DFT results

surface reaction Ni(cyclo[CCHCHCHCH])(ads) → Ni(ads) + cyclo[CCHCHCHCH](ads) on NiAl(110) (Al/Ni termination)
functional: harmonic transition-state theory on RPBE//rev-vdW-DF2
remark: no saddle was found on the path
log10 of the forward rate constant in s⁻¹ (200 °C): 2.5
log10 of the forward rate constant in s⁻¹ (300 °C): 4.5
log10 of the forward rate constant in s⁻¹ (400 °C): 6.0
log10 of the backward rate constant in s⁻¹ (300 °C, per site at unit coverages): 11.6

reaction NH* + O* → OH* + N* on Al/Rh-terminated RhAl(110)
functional: harmonic transition-state theory on rev-vdW-DF2
remark: this method missed its lab check on barriers
log10 of the forward rate constant in s⁻¹ (200 °C, per site at unit coverages): -7.8
log10 of the forward rate constant in s⁻¹ (300 °C, per site at unit coverages): -4.2
log10 of the forward rate constant in s⁻¹ (400 °C, per site at unit coverages): -1.7
log10 of the backward rate constant in s⁻¹ (300 °C, per site at unit coverages): 4.2

HCN* dissociation to CN* + H* on Si-terminated RhSi(011), a MnP-type structure indexed with b < a < c
functional: harmonic transition-state theory on rev-vdW-DF2
remark: this method missed its lab check on barriers
log10 of the forward rate constant in s⁻¹ (200 °C): 4.3
log10 of the forward rate constant in s⁻¹ (300 °C): 5.9
log10 of the forward rate constant in s⁻¹ (400 °C): 7.0
log10 of the backward rate constant in s⁻¹ (300 °C, per site at unit coverages): 4.3
log10 of the reaction probability per collision from the gas (300 °C): -2.1

reaction Ni(dmap)2* → Ni(CH3N(CH3)CH2C(CH3)O)(dmap)* + H* on Ni-terminated δ-Ni2Si(100) (axes b < a < c), dmap: 1-dimethylamino-2-propoxide
functional: harmonic transition-state theory on optB88-vdW//rev-vdW-DF2
remark: the same calculation in rev-vdW-DF2 missed its lab check on barriers; the barrier may be too low, as DFT didn't follow the whole path
log10 of the forward rate constant in s⁻¹ (200 °C): 1.3
log10 of the forward rate constant in s⁻¹ (300 °C): 3.3
log10 of the forward rate constant in s⁻¹ (400 °C): 4.8
log10 of the backward rate constant in s⁻¹ (300 °C, per site at unit coverages): -2.2
log10 of the reaction probability per collision from the gas (300 °C): 0.0

the reaction SiH* → H* + Si* on Mo(111)
functional: harmonic transition-state theory on rev-vdW-DF2
remark: this method missed its lab check on barriers
log10 of the forward rate constant in s⁻¹ (200 °C): 11.8
log10 of the forward rate constant in s⁻¹ (300 °C): 12.1
log10 of the forward rate constant in s⁻¹ (400 °C): 12.2
log10 of the backward rate constant in s⁻¹ (300 °C, per site at unit coverages): 8.0

NO* dissociation to N* and O* on the Ru(0001) surface
functional: harmonic transition-state theory on RPBE//rev-vdW-DF2
log10 of the forward rate constant in s⁻¹ (200 °C): 1.6
log10 of the forward rate constant in s⁻¹ (300 °C): 3.6
log10 of the forward rate constant in s⁻¹ (400 °C): 4.9
log10 of the backward rate constant in s⁻¹ (300 °C, per site at unit coverages): -13.7

dissociation of adsorbed SiH3I into SiH3* and I* on Si-terminated t-WSi2(112) (tetragonal)
functional: harmonic transition-state theory on optB88-vdW//rev-vdW-DF2
remark: the same calculation in rev-vdW-DF2 missed its lab check on barriers
log10 of the forward rate constant in s⁻¹ (200 °C): 10.5
log10 of the forward rate constant in s⁻¹ (300 °C): 10.7
log10 of the forward rate constant in s⁻¹ (400 °C): 10.9
log10 of the backward rate constant in s⁻¹ (300 °C, per site at unit coverages): -0.9
log10 of the reaction probability per collision from the gas (300 °C): -0.6

CF3C(O)CC(CF)O* dissociation to CF2C(O)CC(CF)O* + F* at the (111) surface of copper
functional: harmonic transition-state theory on RPBE//rev-vdW-DF2
log10 of the forward rate constant in s⁻¹ (200 °C): 3.4
log10 of the forward rate constant in s⁻¹ (300 °C): 5.1
log10 of the forward rate constant in s⁻¹ (400 °C): 6.3
log10 of the backward rate constant in s⁻¹ (300 °C, per site at unit coverages): 10.1

reaction Co(iPr-dad)2* → Co(CH3CH(CH3)NCHCNCH(CH3)CH3)(iPr-dad)* + H* on Si-terminated CoSi2(111), iPr-dad: 1,4-diisopropyl-1,4-diazabutadiene
functional: harmonic transition-state theory on r2SCAN+rVV10//rev-vdW-DF2
remark: the same calculation in rev-vdW-DF2 missed its lab check on barriers
log10 of the forward rate constant in s⁻¹ (200 °C): 5.4
log10 of the forward rate constant in s⁻¹ (300 °C): 6.7
log10 of the forward rate constant in s⁻¹ (400 °C): 7.6
log10 of the reaction probability per collision from the gas (300 °C): -1.7

the reaction Al(CH3CH(CH2)CH3)3Cl* + Cu* → Al(CH3CH(CH2)CH3)2Cl* + Cu(CH3CH(CH2)CH3)* on Al-terminated θ-CuAl2(001)
functional: harmonic transition-state theory on rev-vdW-DF2
remark: this method missed its lab check on barriers; the surface itself rearranges; the saddle is only one stage's, and another may be higher; DFT didn't follow the whole path; the saddle is mainly another motion than the bond's breaking
log10 of the forward rate constant in s⁻¹ (200 °C, per site at unit coverages): 8.6
log10 of the forward rate constant in s⁻¹ (300 °C, per site at unit coverages): 9.4
log10 of the forward rate constant in s⁻¹ (400 °C, per site at unit coverages): 10.0

splitting of Al(CH3)Cl* into AlCl* + CH3* on the mixed aluminum/cobalt-terminated CoAl(110) surface
functional: harmonic transition-state theory on r2SCAN+rVV10//rev-vdW-DF2
remark: the same calculation in rev-vdW-DF2 missed its lab check on barriers; the slab's lower magnetic state isn't used
log10 of the forward rate constant in s⁻¹ (200 °C): 8.5
log10 of the forward rate constant in s⁻¹ (300 °C): 9.0
log10 of the forward rate constant in s⁻¹ (400 °C): 9.3
log10 of the backward rate constant in s⁻¹ (300 °C, per site at unit coverages): 6.5

NH2* dissociation to NH* + H* on Si-terminated IrSi(011) (cell axes ordered b < a < c)
functional: harmonic transition-state theory on rev-vdW-DF2
remark: this method missed its lab check on barriers
log10 of the forward rate constant in s⁻¹ (200 °C): -3.2
log10 of the forward rate constant in s⁻¹ (300 °C): -0.6
log10 of the forward rate constant in s⁻¹ (400 °C): 1.3
log10 of the backward rate constant in s⁻¹ (300 °C, per site at unit coverages): 8.7

elementary step CCHCHCHC* + * → CHCHC* + CHC* on Al-terminated Al3Ti(110)
functional: harmonic transition-state theory on optB88-vdW//rev-vdW-DF2
remark: the same calculation in rev-vdW-DF2 missed its lab check on barriers
log10 of the forward rate constant in s⁻¹ (200 °C): 1.4
log10 of the forward rate constant in s⁻¹ (300 °C): 3.4
log10 of the forward rate constant in s⁻¹ (400 °C): 4.9
log10 of the backward rate constant in s⁻¹ (300 °C, per site at unit coverages): 5.4

CH3C* → CH3* + C* on Si-terminated TaSi2(10-12)
functional: harmonic transition-state theory on RPBE//rev-vdW-DF2
remark: the surface itself rearranges
log10 of the forward rate constant in s⁻¹ (200 °C): -7.8
log10 of the forward rate constant in s⁻¹ (300 °C): -4.0
log10 of the forward rate constant in s⁻¹ (400 °C): -1.4
log10 of the backward rate constant in s⁻¹ (300 °C, per site at unit coverages): 1.3

hydrogen-transfer step NH3* + Me-amd* → NH2* + HMe-amd* over Ni(111), HMe-amd: N,N'-dimethylacetamidine, Me-amd: N,N'-dimethylacetamidinate
functional: harmonic transition-state theory on optB88-vdW//rev-vdW-DF2
remark: the same calculation in rev-vdW-DF2 missed its lab check on barriers
log10 of the forward rate constant in s⁻¹ (200 °C, per site at unit coverages): 3.2
log10 of the forward rate constant in s⁻¹ (300 °C, per site at unit coverages): 4.4
log10 of the forward rate constant in s⁻¹ (400 °C, per site at unit coverages): 5.3
log10 of the backward rate constant in s⁻¹ (300 °C, per site at unit coverages): 9.8

the reaction SiBr3CH3* → SiBr2CH3* + Br* on Si-terminated Mo3Si(110)
functional: harmonic transition-state theory on optB88-vdW//rev-vdW-DF2
remark: the same calculation in rev-vdW-DF2 missed its lab check on barriers; an adsorbed state has a lower form, perhaps behind a barrier; DFT didn't follow the whole path
log10 of the forward rate constant in s⁻¹ (200 °C): 10.2
log10 of the forward rate constant in s⁻¹ (300 °C): 10.6
log10 of the forward rate constant in s⁻¹ (400 °C): 10.8